At the r2SCAN-D4/SMD//B3LYP-D4 level, the oxidation of Ge(OH)$_2$F–SiH$_3$ (SiGe model cluster) at the Ge–Si bond by CH3COOOH(aq) (explicit solvation by 3 extra waters, 1 molar etchant, oxidation in more than one elementary step) (remark: this method missed its lab check; the change with temperature is unreliable; ωB97M-V's barriers for Ge and SiGe are far above those from measured etch rates) shows a log10 of the Eyring rate constant per bond (s⁻¹) at 80 °C and 1 M etchant of 3.2.
According to ωB97M-V/C-PCM//B3LYP-D4, hydrolysis of the Ge–O bond of Ge(OH)$_3$-OSiH$_3$ (a cluster model of SiGe oxide) in aqueous solution (associative pathway in pure water, 4 extra explicit H2O) (remark: this method missed its lab check; the change with temperature is unreliable) has a log10 of the per-bond transition state theory rate in s⁻¹ at 80 °C in pure H2O of 1.9 and a log10 of the per-bond transition state theory rate in s⁻¹ at 160 °C in pure H2O of 1.7.
According to LC-ωPBE-D3(BJ)/SMD//B3LYP-D4, aqueous Si-Cl bond breaking on post-halogen-etch Si (Si(SiH$_3$)$_3$-Cl cluster) with HF as the attacking species (A-type (associative) path, +1 explicit H2O, 1 M etchant) (remark: this method missed its lab check; the change with temperature is unreliable) has a log10 of the Eyring rate constant per bond (s⁻¹) at 80 °C and 1 M etchant of 4.0.
According to LC-ωPBE-D3(BJ)/SMD//B3LYP-D4, the aqueous cleavage of the Si-O bond of Si(OH)3-OAs(OH)2 (a cluster model of arsenic-doped oxide) by water (helped by NH3) (explicit solvation by 3 further H2O, 1 mol dm⁻³ etchant, by an associative mechanism) (remark: this method missed its lab check; the change with temperature is unreliable) has a log10 of the Eyring rate constant per bond (s⁻¹) at 80 °C and 1 M etchant of 2.3.
According to r2SCAN-D4/SMD//B3LYP-D4, the aqueous cleavage of the Si-H bond of Si(OH)-H on an edge of a ten-atom cage cut from silicon and capped with H, as on a (100) face (a cluster model of silicon) by HF with H3O⁺ (3 further explicit waters, etchant at 1 mol/L, its parts already together, associative path) (remark: this method missed its lab check; the change with temperature is unreliable) has a per-bond log10 TST rate (rate in s⁻¹) for 1 M preassociated etchant at T = 80 °C of 2.2.
At the ωB97M-V/C-PCM//B3LYP-D4 level, the Nb-N bond-breaking reaction in wet etching of an oxidized niobium nitride surface (modeled as the cluster NbO(OH)2-NHNbO(OH)2) by aqueous H3PO4 (3 further explicit waters, etchant at 1 mol/L, a path on which the metal first binds the new group) (remark: this method missed its lab check; the change with temperature is unreliable; the metal has fewer neighbors than in many solids, so may react far more easily than its film; the metal may hold too few waters; ωB97M-V's barriers on metals are below measured ones; forms with a further bridge, which can be much lower, were left out) shows a log10 of the Eyring rate constant per bond (s⁻¹) at 80 °C and 1 M etchant of 8.5 and a log10 of the Eyring rate constant per bond (s⁻¹) at 160 °C and 1 M etchant of 9.3.
According to PBE0-D3(BJ)/SMD//B3LYP-D4, the Si-N cleavage reaction in the SiN_x wet etch by aqueous HF (model cluster SiF$_3$-NHSiH$_3$) (A-type (associative) path, +1 explicit H2O, 1 M etchant) (remark: this method missed its lab check; the change with temperature is unreliable; rough, as its top isn't a saddle; ωB97M-V's Si-N barriers are far below those from measured etch rates) has a log10 of the Eyring rate constant per bond (s⁻¹) at 80 °C and 1 M etchant of 3.8.
At the ωB97M-V/C-PCM//B3LYP-D4 level, the bond-cleaving attack of HF, accompanied by HCl, on the Si–N bond of the Si3N4 cluster model Si(NH$_2$)(OH)$_2$-NH$_2$ in water (1 M pre-complexed etchant, +3 explicit H2O, associative route) (remark: this method missed its lab check; the change with temperature is unreliable; ωB97M-V's Si-N barriers are far below those from measured etch rates) shows a per-bond log10 TST rate (rate in s⁻¹) for 1 M preassociated etchant at T = 80 °C of 6.9.
According to DLPNO-CCSD(T)/CBS//B3LYP-D4 plus ωB97M-V/SMD solvation, the aqueous cleavage of the Si-O bond of Si(OSiH3)F2-OSiH3 (a cluster model of SiO2) by acid hydrolysis with H3O⁺ (1 further explicit water, etchant at 1 mol/L, associative path) (remark: this method missed its lab check; the change with temperature is unreliable; with so few waters the barrier may be far off) has a log10 of the Eyring rate constant per bond (s⁻¹) at 80 °C and 1 M etchant of -5.0 and a log10 of the Eyring rate constant per bond (s⁻¹) at 160 °C and 1 M etchant of -3.3.
At the ωB97M-V/C-PCM//B3LYP-D4 level, the aqueous cleavage of the Si-Si bond of Si(OH)3-Si(OH)3 (a cluster model of silicon) by HF2⁻ (3 further explicit waters, etchant at 1 mol/L, associative path) (remark: this method missed its lab check; the change with temperature is unreliable) shows a log10 of the Eyring rate constant per bond (s⁻¹) at 80 °C and 1 M etchant of 1.7.
At the r2SCAN-D4/SMD//B3LYP-D4 level, Si-C scission in SiF$_3$-CH$_2$F by H$_3$O⁺-mediated hydrolysis in water, modelling a low-k film before or after plasma exposure (explicit solvation by 3 further H2O, 1 mol dm⁻³ etchant, by an associative mechanism) (remark: this method missed its lab check; the change with temperature is unreliable; probably too high, as the hydronium must stay beside the bond) shows a log10 of the Eyring rate constant per bond (s⁻¹) at 80 °C and 1 M etchant of -10.7 and a log10 of the Eyring rate constant per bond (s⁻¹) at 160 °C and 1 M etchant of -8.4.
At the LC-ωPBE-D3(BJ)/SMD//B3LYP-D4 level, bond-breaking attack by aqueous OH⁻, with N(CH$_3$)$_4$⁺ present, on the Si–O bond of the low-k SiOCH model cluster Si(CH$_3$)(OH)$_2$–OSi(OH)$_3$ (1 M pre-complexed etchant, +3 explicit H2O, associative route) (remark: this method missed its lab check; the change with temperature is unreliable) shows a per-bond log10 TST rate (rate in s⁻¹) for 1 M preassociated etchant at T = 80 °C of 2.2.
At the PBE0-D3(BJ)/SMD//B3LYP-D4 level, the cleavage of the Si-N bond in SiF$_3$-NH$_2$ (a Si3N4 model cluster) by aqueous F⁻ (explicit solvation by 3 further H2O, 1 mol dm⁻³ etchant, by an associative mechanism) (remark: this method missed its lab check; the change with temperature is unreliable; ωB97M-V's Si-N barriers are far below those from measured etch rates) shows a log10 of the Eyring rate constant per bond (s⁻¹) at 80 °C and 1 M etchant of 6.2.
At the ωB97M-V/C-PCM//B3LYP-D4 level, the Si-O bond-breaking reaction in wet etching of As-doped oxide (modeled as a Si(OH)$_3$-OAs(OH)$_2$ cluster) by aqueous H$_2$PO$_4$⁻ (explicit solvation by 3 further H2O, 1 mol dm⁻³ etchant, by an associative mechanism) (remark: this method missed its lab check; the change with temperature is unreliable) shows a log10 of the Eyring rate constant per bond (s⁻¹) at 80 °C and 1 M etchant of 4.0 and a log10 of the Eyring rate constant per bond (s⁻¹) at 160 °C and 1 M etchant of 3.7.
According to ωB97M-V/C-PCM//B3LYP-D4, the aqueous cleavage of the Si-O bond of Si(C(CH3)3)(OH)2-OSiH3 (a cluster model of a low-k film or a silane's monolayer) by acid hydrolysis with H3O⁺ (explicit solvation by 3 further H2O, 1 mol dm⁻³ etchant, by an associative mechanism) (remark: this method missed its lab check; the change with temperature is unreliable; probably too high, as the hydronium must stay beside the bond) has a log10 of the Eyring rate constant per bond (s⁻¹) at 80 °C and 1 M etchant of -4.9 and a log10 of the Eyring rate constant per bond (s⁻¹) at 160 °C and 1 M etchant of -3.6.
At the PBE0-D3(BJ)/SMD//B3LYP-D4 level, the HF$_2$⁻/NH$_4$⁺ etching of the Si-H bond of the SiH$_2$(GeH$_3$)-H cluster (model for SiGe) in water (1 M pre-complexed etchant, +3 explicit H2O, associative route) (remark: this method missed its lab check; the change with temperature is unreliable) shows a per-bond log10 TST rate (rate in s⁻¹) for 1 M preassociated etchant at T = 80 °C of 0.5.
At the ωB97M-V/C-PCM//B3LYP-D4 level, the H$_3$O⁺-assisted aqueous reaction of HF with the low-k SiOCH model cluster Si(OH)F$_2$-CH$_3$ that breaks the Si–C bond (1 M pre-complexed etchant, +3 explicit H2O, associative route) (remark: this method missed its lab check; the change with temperature is unreliable) shows a per-bond log10 TST rate (rate in s⁻¹) for 1 M preassociated etchant at T = 80 °C of -11.9.
At the LC-ωPBE-D3(BJ)/SMD//B3LYP-D4 level, the aqueous cleavage of the Si-O bond of Si(OH)3-OSiH3 (a cluster model of SiO2) by H3PO4 (4 further explicit waters, etchant at 1 mol/L, associative path) (remark: this method missed its lab check; the change with temperature is unreliable) shows a log10 of the Eyring rate constant per bond (s⁻¹) at 80 °C and 1 M etchant of 1.4 and a log10 of the Eyring rate constant per bond (s⁻¹) at 160 °C and 1 M etchant of 1.4.
According to DLPNO-CCSD(T)/CBS//B3LYP-D4 plus ωB97M-V/SMD solvation, Si–O bond cleavage by HF in the low-k organosilicate cluster model Si(CH$_3$)(OH)$_2$-OSiH$_3$ in aqueous solution (A-type (associative) path, +1 explicit H2O, 1 M etchant) (remark: this method missed its lab check; the change with temperature is unreliable) has a log10 of the Eyring rate constant per bond (s⁻¹) at 80 °C and 1 M etchant of -2.5.
According to PBE0-D3(BJ)/SMD//B3LYP-D4, the aqueous cleavage of the Ge-O bond of GeF3-OSiH3 (a cluster model of SiGe's oxide) by HCl (3 further explicit waters, etchant at 1 mol/L, its parts already together, associative path) (remark: this method missed its lab check; the change with temperature is unreliable) has a per-bond log10 TST rate (rate in s⁻¹) for 1 M preassociated etchant at T = 80 °C of 7.2.
At the LC-ωPBE-D3(BJ)/SMD//B3LYP-D4 level, the H$_3$PO$_4$-assisted Si-N hydrolysis step in aqueous etching of SiCN (modeled by the Si(OH)$_3$-NHSi(CH$_3$)$_3$ cluster) (explicit solvation by 3 further H2O, 1 mol dm⁻³ etchant, by an associative mechanism) (remark: this method missed its lab check; the change with temperature is unreliable; ωB97M-V's Si-N barriers are far below those from measured etch rates) shows a log10 of the Eyring rate constant per bond (s⁻¹) at 80 °C and 1 M etchant of 6.2 and a log10 of the Eyring rate constant per bond (s⁻¹) at 160 °C and 1 M etchant of 5.4.
At the r2SCAN-D4/SMD//B3LYP-D4 level, the aqueous etch step in which H2O cleaves the Ge-Ge bond of GeH(GeH$_3$)(OH)-GeH$_3$ (cluster model of Ge) with assistance from H$_3$PO$_4$ (microsolvated by 3 additional H2O, c(etchant) = 1 mol/L, direct path without an adduct) (remark: this method missed its lab check; the change with temperature is unreliable; ωB97M-V's barriers for Ge and SiGe are far above those from measured etch rates) shows a log10 of the Eyring rate constant per bond (s⁻¹) at 80 °C and 1 M etchant of -9.8 and a log10 of the Eyring rate constant per bond (s⁻¹) at 160 °C and 1 M etchant of -7.5.
According to r2SCAN-D4/SMD//B3LYP-D4, Si–N bond scission by N(CH$_3$)$_4$⁺/OH⁻ in water for the Si(OH)$_2$F-NHSiH$_3$ cluster model of silicon nitride (1 M pre-complexed etchant, +3 explicit H2O, associative route) (remark: this method missed its lab check; the change with temperature is unreliable; ωB97M-V's Si-N barriers are far below those from measured etch rates) has a per-bond log10 TST rate (rate in s⁻¹) for 1 M preassociated etchant at T = 80 °C of 3.8.
According to ωB97M-V/SMD//B3LYP-D4, the aqueous cleavage of the Hf-O bond of Hf(OH)3-OTi(OH)3 (a cluster model of doped or mixed HfO2) by HF with H3O⁺ (3 further explicit waters, etchant at 1 mol/L, its parts already together, a path on which the metal first binds the new group) (remark: this method missed its lab check; the change with temperature is unreliable; the metal has fewer neighbors than in many solids, so may react far more easily than its film; the metal may hold too few waters; ωB97M-V's barriers on metals are below measured ones; forms with a further bridge, which can be much lower, were left out) has a per-bond log10 TST rate (rate in s⁻¹) for 1 M preassociated etchant at T = 80 °C of 2.3.
According to ωB97M-V/C-PCM//B3LYP-D4, aqueous-phase Si–N bond cleavage by H2O in the silicon nitride model cluster Si(NH$_2$)$_2$(OH)-NHSiH$_3$ (with 1 more explicit water, in pure H2O, adduct-forming associative path) (remark: this method missed its lab check; the change with temperature is unreliable; ωB97M-V's Si-N barriers are far below those from measured etch rates) has a log10 of the per-bond transition state theory rate in s⁻¹ at 80 °C in pure H2O of -0.4 and a log10 of the per-bond transition state theory rate in s⁻¹ at 160 °C in pure H2O of 0.5.
According to LC-ωPBE-D3(BJ)/SMD//B3LYP-D4, rupture of the silicon–oxygen bond of the low-k organosilicate model compound Si(OSiH$_3$)(CH$_3$)$_2$-OSiH$_3$ by the F⁻ anion in an aqueous medium (explicit solvation by 3 further H2O, 1 mol dm⁻³ etchant, by an associative mechanism) (remark: this method missed its lab check; the change with temperature is unreliable) has a log10 of the Eyring rate constant per bond (s⁻¹) at 80 °C and 1 M etchant of -2.8.
According to PBE0-D3(BJ)/SMD//B3LYP-D4, the wet-etch step in which aqueous OH⁻ breaks the Ta-O bond of the Ta$_2$O$_5$ cluster model TaO(OH)$_2$-OTaO(OH)$_2$ (1 extra explicit H2O, 1 M etchant, hydrolysis) (remark: this method missed its lab check; the change with temperature is unreliable; the metal has fewer neighbors than in many solids, so may react far more easily than its film; the metal may hold too few waters; with so few waters the barrier may be far off; ωB97M-V's barriers on metals are below measured ones; forms with a further bridge, which can be much lower, were left out) has a log10 of the Eyring rate constant per bond (s⁻¹) at 80 °C and 1 M etchant of 6.9.
According to LC-ωPBE-D3(BJ)/SMD//B3LYP-D4, the aqueous cleavage of the Al-N bond of AlCl2(H2O)-NH2 (a cluster model of AlN) by H3PO4 (3 further explicit waters, etchant at 1 mol/L, a path on which the metal first binds the new group) (remark: this method missed its lab check; the change with temperature is unreliable; the metal has fewer neighbors than in many solids, so may react far more easily than its film; the metal may hold too few waters; ωB97M-V's barriers on metals are below measured ones) has a log10 of the Eyring rate constant per bond (s⁻¹) at 80 °C and 1 M etchant of 3.0 and a log10 of the Eyring rate constant per bond (s⁻¹) at 160 °C and 1 M etchant of 4.9.
At the PBE0-D3(BJ)/SMD//B3LYP-D4 level, HF-mediated Ga–As bond scission in the GaAs model cluster Ga(OH)$_2$(H$_2$O)-AsH$_2$ in water (4 additional explicit water molecules, 1 M etchant, pathway in which the metal first binds the incoming group) (remark: this method missed its lab check; the change with temperature is unreliable; the metal has fewer neighbors than in many solids, so may react far more easily than its film; the metal may hold too few waters; ωB97M-V's barriers on metals are below measured ones) shows a log10 of the Eyring rate constant per bond (s⁻¹) at 80 °C and 1 M etchant of 2.3.
At the LC-ωPBE-D3(BJ)/SMD//B3LYP-D4 level, the aqueous cleavage of the Si-O bond of SiH2(SiH3)-OH (a cluster model of silicon) by water (helped by H3PO4) (3 further explicit waters, etchant at 1 mol/L, associative path) (remark: this method missed its lab check; the change with temperature is unreliable) shows a log10 of the Eyring rate constant per bond (s⁻¹) at 80 °C and 1 M etchant of 2.7 and a log10 of the Eyring rate constant per bond (s⁻¹) at 160 °C and 1 M etchant of 2.9.
At the LC-ωPBE-D3(BJ)/SMD//B3LYP-D4 level, the wet-etch step in which aqueous OH⁻ breaks the Si-O bond of the SiO$_2$ cluster model SiF$_3$-OSiH$_3$ (A-type (associative) path, +1 explicit H2O, 1 M etchant) (remark: this method missed its lab check; the change with temperature is unreliable; with so few waters the barrier may be far off) shows a log10 of the Eyring rate constant per bond (s⁻¹) at 80 °C and 1 M etchant of -0.5.
At the r2SCAN-D4/SMD//B3LYP-D4 level, the aqueous cleavage of the Si-C bond of Si(OSiH3)(OH)2-CH3 (a cluster model of a low-k organosilicate) by water (helped by NH3) (3 further explicit waters, etchant at 1 mol/L, associative path) (remark: this method missed its lab check; the change with temperature is unreliable) shows a log10 of the Eyring rate constant per bond (s⁻¹) at 80 °C and 1 M etchant of -9.6.